DFT results

Fe3Ge (Fm-3m), Cr substituting for Fe (next to 8 Fe), 1 in 24
functional: SevenNet-0 (machine-learned potential)
substitution energy: 0.13 eV

D022 MoNi3 (I4/mmm)
functional: HSE06 hybrid DFT
density of states within about 0.2 eV of the Fermi level: 0.543 states/eV per atom
mean Fermi velocity: 4.370 10⁵ m/s

BaZnAl3 (I4mm, #107)
functional: HSE06 hybrid DFT
density of states within about 0.4 eV of the Fermi level: 0.291 states/eV per atom

TaSn2Pt2Se10 (P-3m1, #164), neutral Ta-on-Sn antisite defect, 45-atom simulation cell, with respect to the elemental phases
functional: optB88-vdW
remark: doubtful: it includes the strain energy of another functional's geometry
defect formation energy: -1.71 eV